HSE06 hybrid DFT run on (110)-oriented Sn5Te6 surface (C2/m), 12.4 Å thick (remark: doubtful: it includes the strain energy of another functional's geometry) finished: surface energy per unit area = 0.2 J m⁻²
rVV10 run on Zr2Si (I4/mmm), (100) surface, 9.7 Å film (remark: doubtful: it includes the strain energy of another functional's geometry) finished: surface energy per unit area = 2.0 J m⁻²
DFT (PBEsol) run on CaIn2SnBi2 (Pmc21), (010) surface, 10.7 Å film finished: surface energy per unit area = 0.6 J m⁻²
r2SCAN meta-GGA run on (11-20)-oriented TlAcSe2 surface (R-3m), 4.5 Å thick finished: surface energy per unit area = 0.5 J m⁻²
DFT (PBEsol) run on Zn2Ga2Al3 (C2/m), (100) surface, 22.8 Å film finished: surface energy per unit area = 0.9 J m⁻²
r2SCAN meta-GGA run on BaRhPtIn2 (P4/nmm), (100) surface, 4.6 Å film finished: surface energy per unit area = 0.8 J m⁻²
PET-OMAD-S (machine-learned potential) run on (001)-oriented Ba2Se3 surface (P-1), 6.5 Å thick finished: surface energy per unit area = 0.3 J m⁻²
r2SCAN meta-GGA run on (11-20)-oriented ScSH surface (P-6m2), 3.5 Å thick finished: surface energy per unit area = 0.8 J m⁻²
r²SCAN+SOC run on (110)-oriented Heusler AlPd2Ti surface (Fm-3m), 19.7 Å thick (remark: doubtful: it includes the strain energy of another functional's geometry) finished: surface energy per unit area = 1.6 J m⁻²
SG4 run on ZnGaAsS (R3m), (11-20) surface, 5.9 Å film (remark: doubtful: it includes the strain energy of another functional's geometry) finished: surface energy per unit area = 0.6 J m⁻²
r²SCAN+rVV10 run on SrAl2Te4 (P4/nbm), (100) surface, 12.3 Å film (remark: doubtful: it includes the strain energy of another functional's geometry) finished: surface energy per unit area = 0.3 J m⁻²
SevenNet-l3i5 (machine-learned potential) run on (10-10)-oriented Ni5Cr surface (P-62m), 14.7 Å thick finished: surface energy per unit area = 2.7 J m⁻²
DFT (PBEsol) run on TaMoSi2C4 (P3m1), (11-20) surface, 4.7 Å film finished: surface energy per unit area = 2.2 J m⁻²
DFT (PBEsol) run on (010)-oriented SnAuCa4N2 surface (Amm2), 7.0 Å thick finished: surface energy per unit area = 1.0 J m⁻²
HSE06 hybrid DFT run on (110)-oriented Hf5Se4 surface (I4/m), 7.3 Å thick (remark: doubtful: it includes the strain energy of another functional's geometry) finished: surface energy per unit area = 0.6 J m⁻²
HSE12 run on (110)-oriented InAuHf surface (I4/mmm), 7.2 Å thick (remark: doubtful: it includes the strain energy of another functional's geometry) finished: surface energy per unit area = 1.3 J m⁻²
WC run on (001)-oriented PdSr2Ba surface (Cmcm), 20.7 Å thick (remark: doubtful: it includes the strain energy of another functional's geometry) finished: surface energy per unit area = 0.4 J m⁻²
r²SCAN+rVV10 run on (100)-oriented CaBa8 surface (I4/mmm), 19.1 Å thick finished: surface energy per unit area = 0.5 J m⁻²
r²SCAN+D3(BJ)-ATM run on (0001)-oriented Mo3RbSe3 surface (P63/m), 11.2 Å thick finished: surface energy per unit area = 1.0 J m⁻²
HSE06 hybrid DFT run on (001)-oriented Sn2Ag2Ba3 surface (C2/m), 7.8 Å thick (remark: doubtful: it includes the strain energy of another functional's geometry) finished: surface energy per unit area = 0.6 J m⁻²
PET-OMat-S (machine-learned potential) run on (101)-oriented Sn4SbAs2 surface (I-42m), 15.7 Å thick finished: surface energy per unit area = 0.4 J m⁻²
MS-PBEl run on (100)-oriented Ir2NbTiY surface (I-4m2), 4.3 Å thick (remark: doubtful: it includes the strain energy of another functional's geometry) finished: surface energy per unit area = 1.9 J m⁻²
DFT-LDA run on (10-11)-oriented HgAs2 surface (P-3m1), 11.1 Å thick (remark: doubtful: it includes the strain energy of another functional's geometry) finished: surface energy per unit area = 0.7 J m⁻²
DFT-LDA run on (11-20)-oriented PdTiGe surface (P-6m2), 4.3 Å thick (remark: doubtful: it includes the strain energy of another functional's geometry) finished: surface energy per unit area = 1.9 J m⁻²
HSE06 hybrid DFT run on (11-20)-oriented ZnRh2Ba surface (R-3m), 8.8 Å thick (remark: doubtful: it includes the strain energy of another functional's geometry) finished: surface energy per unit area = 1.0 J m⁻²
vdW-DF3-opt1 run on (11-20)-oriented TiHf2SiC4 surface (P3m1), 8.5 Å thick (remark: doubtful: it includes the strain energy of another functional's geometry) finished: surface energy per unit area = 1.8 J m⁻²
HSE06 hybrid DFT run on (10-10)-oriented Cu3La2Si surface (P63/mmc), 4.8 Å thick (remark: doubtful: it includes the strain energy of another functional's geometry) finished: surface energy per unit area = 1.0 J m⁻²
r2SCAN meta-GGA run on BaSr2Au6 (P6/mmm), (10-10) surface, 21.4 Å film finished: surface energy per unit area = 0.8 J m⁻²
HSE06 hybrid DFT run on (101)-oriented Fe4TaHf5 surface (P4/mmm), 9.2 Å thick (remark: doubtful: it includes the strain energy of another functional's geometry) finished: surface energy per unit area = 2.9 J m⁻²
MS1 run on (110)-oriented BiGaPt2Hf2 surface (I-42d), 6.7 Å thick (remark: doubtful: it includes the strain energy of another functional's geometry) finished: surface energy per unit area = 1.7 J m⁻²
PET-MAD-S 1.6 (machine-learned potential) run on (0001)-oriented Nb5Ta2 surface (R-3m), 13.3 Å thick finished: surface energy per unit area = 2.9 J m⁻²
DFT (PBEsol) run on (110)-oriented SnOsNbLi surface (F-43m), 11.1 Å thick finished: surface energy per unit area = 2.1 J m⁻²